Calculated properties

## (110) MgSr$_2$TeO$_6$ surface (space group C2/m, monoclinic)
r2SCAN meta-GGA results
remark: may be polar
γ$_{surf}$: 2.09 J/m2

## Bi$_2$Ba$_3$O$_8$ (space group R$\bar{3}$m, rhombohedral)
r²SCAN+rVV10 results
shear modulus: 24 GPa
Young's modulus: 64 GPa

## D022 VAl3 (space group I4/mmm)
r2SCAN meta-GGA results
B$_0$: 132 GPa

## In$_4$Sc$_2$O$_9$ (space group P$\bar{3}$c1, trigonal)
r2SCAN meta-GGA results
magnetization M: 0.00 μB/atom